| formula | space group | case | method | calculated E_gap [eV] | experiment |
|---|---|---|---|---|---|
| Al₃AsSb₂ | P4̄m2 | - | r²SCAN | 1.13 | - |
| PdTa₂ | P4/nmm | under +1.5% shear between [001] and [100] | r²SCAN+D3(BJ) | 0.00 | - |
| aluminum tetraoxycarbide | Cmc2₁ | - | PBEsol+D3(BJ) | 3.81 | - |
| CrVB₂ | Amm2 | under an applied pressure of 5 GPa | DFT-LDA | 0.00 | - |
| NbO | Pm-3m | +1% uniaxial strain along [111], other dimensions held | HSE | 0.00 | unstrained NbO (NaCl type, Pm-3m): band gap 0 eV (a metal, no gap) |
| ordered Sc₀.₅Al₀.₅N | P4/mmm | - | GW (G0W0 from PBE) | 1.66 | - |
| InPt₂Zn | Pmm2 | +0.5% (010) biaxial strain | r²SCAN | 0.00 | - |
| PtMg₃Si₃Ge₂ | P6̄2m | - | r²SCAN+rVV10 | 0.00 | - |
| PbGeSi | P1̄ | - | HSE | 0.00 | - |
| NbTe₂Br₂ | P1̄ | ε_biax = +4.5% in the (001) plane, all other strains zero | M06-HF | 5.96 | - |
| ordered Mg₀.₇₅Hg₀.₂₅S | Cmmm | - | WC | 0.17 | - |
| AuZr₂C | P6₃/mmc | - | r²SCAN+SOC | 0.00 | - |
| PbSrBr₄ | P2/m | - | HSE | 4.05 | - |
| CH₃Cl | Cmc2₁ | - | HSE06+D3 | 7.20 | - |
| ordered Cu₂Sn₀.₅Ge₀.₅S₃ | Cm | +1% (100) biaxial strain | DFT-LDA | 0.00 | - |
| CuNiLaSi₂ | I4̄m2 | - | BLYP | 0.00 | - |
| NiCoTaHf | Amm2 | - | HSE | 0.00 | - |
| Pb₂Si₃ | C2/m | - | optPBE-vdW | 0.00 | - |
| ordered In₀.₂₅Ga₀.₇₅P₀.₇₅As₀.₂₅ | R3m | -1.5% (0001) biaxial strain | HSE | 1.19 | - |
| ZrMgNa₂Te₄ | P2/m | - | DSH | 0.91 | - |
| HfPt3 | Pm-3m | on the lattice of TiPt3 | DFT-LDA | 0.00 | - |
| WZrSe₄ | P2/m | keeping the ZrTiSe₄ lattice | HSE | 0.00 | - |
| Cd₂MgBeTe₄ | P4̄2m | +1.6% (001) biaxial strain | GLLB-SC | 2.52 | - |
| Zn₃PbTe₂Se₂ | Cmm2 | - | HSE | 1.38 | - |